We ran HISS on a C-for-O substitution in zinc(II) oxide (spin state with total moment 2 μB for defect charge 0 and 1 μB for defect charge -1) and found that its ΔQ (0/-1) is 2.93 amu^½ Å and its largest single-atom relaxation between charge states 0 and -1 is 0.15 Å.
When an O atom (neighbours Ga at 1.92 Å (which has 4 O), In at 2.12 Å (5 O), Zn at 2.19 Å (4 O), In at 2.29 Å (4 O); 2.54 Å from the defect) at an O vacancy holding one H (charge -1; as H on metal; the missing O was bonded to 3 In and 1 Zn; nearest metals In at 1.7 Å, Zn at 1.7 Å, In at 2.1 Å, In at 2.5 Å and Ga at 3.6 Å) in amorphous InGaZnO$_{4}$ is calculated with HSE06 on r2SCAN geometries (remark: such values missed their lab check; a learned potential made the glass; it may ionize in a larger cell; metals trap two of the electrons, and in HSE06 such forms are almost never as stable as charge +1), the C_Q(¹⁷O) is 3.20 MHz and the electric-field-gradient (EFG) asymmetry η is 0.50.
When the gas-phase dissociative ionization e⁻ + BMe2(Me-amd) → BMe(Me-amd) + CH3⁺ + 2 e⁻ (Me-amd: N,N'-dimethylacetamidinato) is calculated with CCSD(T)//ωB97X-D3(BJ) (remark: not checked against measurements), the thermodynamic threshold energy at 0 K is 13.26 eV.
When the loss of one I atom from adsorbed HfI$_{4}$ to the Hf/N-terminated HfN(100) surface, leaving HfI$_{3}$* and I* is calculated with rev-vdW-DF2, the breaking Hf-I bond distance at the TS is 4.25 Å, the ν‡ (magnitude of the imaginary frequency, fixed slab) is 23 cm-1, the net QTAIM charge on the adsorbate in the transition state is -1.02 e and the zero-point energy contribution to the forward activation barrier is -0.01 eV.
We ran r2SCAN ΔSCF on r2SCAN+rVV10 geometries on a Co atom (bonded to 5 C, and to Mo of the surface) of intact adsorbed dicobalt hexacarbonyl tert-butylacetylene on clean Mo(110) surface (coverage = 0.65/nm2) (remark: its lab check passed, but had no case like this; partly dissociated, with a bond stretched by over 18%; its calibration, in a metal, may not carry over; less sure for a transition metal in a compound) and found that its Co 2p3/2 binding energy (referenced to the Fermi level, calibrated to one measured line) is 779.27 eV.
When a C-for-N substitution complexed with a Hf-for-Al substitution in aluminum nitride (charge +1, spin 1/2, about C3v symmetry, nucleus: N with 4 Al at 1.89 to 1.90 Å, 2.94 Å from the atom with the most spin, mean of 3 alike) is calculated with HSE06, the principal component of A(¹⁴N) with the smallest absolute value is 2.07 MHz, the ¹⁴N HFC principal value A$_{ii}$ (second largest in magnitude) is 2.13 MHz, the largest-magnitude principal value of the ¹⁴N hyperfine tensor is 11.2 MHz and the core-polarization contribution to the ¹⁴N isotropic hyperfine coupling constant is -2.87 MHz.
When the aqueous-phase reaction between HBr and AlCl₂(AsH₂)(H₂O) forming AsH₃ and AlBrCl₂(H₂O) (undissociated molecules at 1 mol/L in pure water, no explicit solvent) is calculated with PBE0-D3(BJ)/SMD//B3LYP-D4 (remark: checked against only a few measurements), the reaction Gibbs energy Δ$_{r}$G at 25 °C is -98.9 kJ mol⁻¹.
When zincblende Al$_{0.75}$Sc$_{0.25}$N containing substitutional Si (4.17 at.%, cation basis) and C (4.17 at.%, anion basis) (stress-free, Al$_{34}$Sc$_{12}$Si$_{2}$C$_{2}$N$_{46}$ SQS supercell, one configuration) is calculated with r2SCAN+rVV10 (remark: not checked against measurements), the lattice parameter a is 4.489 Å.